Simulation summary

With r2SCAN+D3(BJ)-ATM, we obtain for Ca<sub>4</sub>PdN<sub>2</sub> in Cmcm, orthorhombic (remark: doubtful) a mean electronic dielectric constant ε<sub>∞</sub> of 12.29 and a polarization-averaged long-wavelength refractive index of 3.506.

Calculations on Na<sub>2</sub>LaSbTeS<sub>3</sub> in Pm, monoclinic with PBEsol yield a mean electronic dielectric constant ε<sub>∞</sub> of 8.284 and a polarization-averaged long-wavelength refractive index of 2.878.

Calculations on Mg2CdHgSe4 in Cm with PBEsol (remark: doubtful) yield a mean electronic dielectric constant ε<sub>∞</sub> of 6.865 and a polarization-averaged long-wavelength refractive index of 2.620.

In experiments on Zn3As2O6 (reinerite, Pbam), the refractive index is 1.74 (at 589 nm, least principal value). With PBEsol, we obtain for Zn3As2O6 in P21/c a mean electronic dielectric constant ε<sub>∞</sub> of 3.493 and a polarization-averaged long-wavelength refractive index of 1.869.

Calculations on Sc<sub>2</sub>Ga<sub>3</sub>AlN<sub>6</sub> in Cmmm, orthorhombic with PBEsol (remark: doubtful) yield a mean electronic dielectric constant ε<sub>∞</sub> of 9.073 and a polarization-averaged long-wavelength refractive index of 3.012.

With SOGGA, we obtain for K<sub>2</sub>MgSnTe<sub>4</sub> in I-42m, tetragonal (remark: doubtful) a mean electronic dielectric constant ε<sub>∞</sub> of 7.960 and a polarization-averaged long-wavelength refractive index of 2.821.

Calculations on Cs<sub>2</sub>InBr<sub>3</sub>Cl<sub>2</sub> in Cm, monoclinic with PBEsol yield a mean electronic dielectric constant ε<sub>∞</sub> of 2.919 and a polarization-averaged long-wavelength refractive index of 1.708.

With r2SCAN, we obtain for ThPbI5Br in Cc a mean electronic dielectric constant ε<sub>∞</sub> of 4.768 and a polarization-averaged long-wavelength refractive index of 2.184.

With PBEsol, we obtain for lithium copper tantalum telluride (Li₂CuTaTe₄) in P4̄2m a mean electronic dielectric constant ε<sub>∞</sub> of 5.825 and a polarization-averaged long-wavelength refractive index of 2.414.

With PBEsol, we obtain for Ba<sub>4</sub>AgAuO<sub>4</sub>F<sub>2</sub> in C2/m, monoclinic a mean electronic dielectric constant ε<sub>∞</sub> of 3.759 and a polarization-averaged long-wavelength refractive index of 1.939.

Calculations on thortveitite-type indium disilicate with PBEsol yield a mean electronic dielectric constant ε<sub>∞</sub> of 3.469 and a polarization-averaged long-wavelength refractive index of 1.863.

With PBEsol, we obtain for Rb<sub>3</sub>K<sub>2</sub>CuAs<sub>2</sub> in R-3m, rhombohedral (remark: doubtful) a mean electronic dielectric constant ε<sub>∞</sub> of 6.573 and a polarization-averaged long-wavelength refractive index of 2.564.